Cd3Hg2S4Te (space group Imm2) (at 4 GPa) was studied in r²SCAN50, where its calculated band gap equals 3.1 eV.
Within HSE06+D3(BJ), Sb2Sc2Se3STe2 (space group Cm) is found to have a calculated band gap of 1.0 eV.
Within hybrid DFT (HSE06), Sn2ZnPbSe4 (space group C2/m) is found to have a calculated band gap of 0.4 eV.
Within r²SCAN+D3(BJ), CaO2 (space group Cmcm) is found to have a calculated band gap of 2.9 eV.
Within DFT (LDA), K3SeO4H (space group P-43m) is found to have a calculated band gap of 2.3 eV.
NbLaSr2O6 (space group C2/m) was studied in BEEF-vdW, where its calculated band gap equals 3.2 eV.
Within hybrid DFT (HSE06), MgHg4S4Te (space group Imm2) is found to have a calculated band gap of 0.4 eV.
Sn2O3 (space group C2/m) (+2% biaxial (001) strain at constant perpendicular cell length) was studied in evGW0@r²SCAN, where its calculated band gap equals 2.7 eV.
CaSr2Ra3Se3Te3 (space group Cm) was studied in DFT (PBEsol), where its calculated band gap equals 1.6 eV.
Within hybrid DFT (HSE06), LiAlS2 (space group P-4m2) is found to have a calculated band gap of 4.3 eV.
Within hybrid DFT (HSE06), thortveitite-type Sc2Ge2O7 is found to have a calculated band gap of 6.3 eV.
Within DFT (PBEsol), VAlC2 (space group P3m1) is found to have a calculated band gap of 0.0 eV.
Within hybrid DFT (HSE06), Cd2SeTe (space group R3m) (uniaxial strain ∥ [0001]: +1%) is found to have a calculated band gap of 1.0 eV.
InPt7 (space group Fm-3m) was studied in hybrid DFT (HSE06), where its calculated band gap equals 0.0 eV.
Within LAK, Ga12Ru3Fe (space group Amm2) (+3.6% biaxial (001) strain at constant perpendicular cell length) is found to have a calculated band gap of 0.8 eV.
Within HISS, Y2NiZnSi2 (space group Pmm2) is found to have a calculated band gap of 0.0 eV.
Fe2NiTe3 (space group R-3c) was studied in DFT (PBEsol), where its calculated band gap equals 0.0 eV.
GdTi2Mn3 (space group P4/mmm) was studied in DFT (PBEsol) (remark: not the ground state), where its calculated band gap equals 0.0 eV.
ZnBaGe (space group P4/nmm) was studied in HSE12+SOC, where its calculated band gap equals 0.0 eV.
Within HSEsol, Ti2InS (space group R3m) is found to have a calculated band gap of 0.0 eV.
Hf3Sb (space group Pm-3m) was studied in HISS, where its calculated band gap equals 0.0 eV.
Cd6S2Te3Se (space group P1) (lattice fixed to that of Hg6S2Te3Se) was studied in hybrid DFT (HSE06), where its calculated band gap equals 1.4 eV.
Ga4PAsSb2 (space group P3m1) (lattice fixed to that of In4PAsSb2) was studied in DFT (r2SCAN), where its calculated band gap equals 0.0 eV.
monoclinic NbAlO4 (uniaxial ε_[010] = +3%, ε⊥ = 0) was studied in DFT (r2SCAN), where its calculated band gap equals 3.9 eV.
Within GAM, AgPd2Sb (space group Fm-3m) is found to have a calculated band gap of 0.0 eV.
AsSO3F (space group P21/m) was studied in DFT (LDA), where its calculated band gap equals 3.3 eV.
Within hybrid DFT (HSE06), KYIn2I2Cl4 (space group P1) is found to have a calculated band gap of 4.0 eV.
Na2SnZrTe4 (space group P2/m) was studied in DFT (LDA), where its calculated band gap equals 0.0 eV.
Within optB86b-vdW, CuRh2Zr (space group Fm-3m) (lattice fixed to that of NbRh2Cu) is found to have a calculated band gap of 0.0 eV.
Within vdW-DF-cx, In5Sb3S3 (space group Pmm2) (lattice fixed to that of In5Sb3Se3) is found to have a calculated band gap of 0.0 eV.
Within hybrid DFT (HSE06), Zn3CdSSe3 (space group Cm) is found to have a calculated band gap of 2.1 eV.
In3Pd2NiCa6 (space group Cmmm) was studied in hybrid DFT (HSE06), where its calculated band gap equals 0.0 eV.